Compound & System & Method & Remark & Energy change from the stoichiometric interface (relative to N2 at 0 K, uncorrected) [eV per N removed] \\
\hline
wurtzite Al$_{0.67}$Sc$_{0.33}$N(0001) sandwiched between short-circuited Ru(0001) electrodes & 8 cation planes thick, ordered alloy with zigzag chains of the rarer cation, hcp Ru strained to fit the film, abrupt single-domain model, with 1/3 N removed for each outermost cation at its top interface, polarized away from the top interface & LDA on r2SCAN+rVV10 geometries & not checked against measurements; includes any change in the interface's reconstruction & 2.16 \\